Compound, Case, Functional, Hirshfeld charge on the Ru in the first product [e], O-H distance (new bond in the second product) [Å], O-H Mayer bond order (new bond in the second product), Hirshfeld charge on the O in the second product [e]
gas-phase abstraction Ru(acac)2(CO)2 + OH → Ru(CH3C(O)CHC(CH2)O)(acac)(CO)2 + H2O, acac: acetylacetonate, ωB97X-D3(BJ), 0.45, 0.96, 1.00, -0.33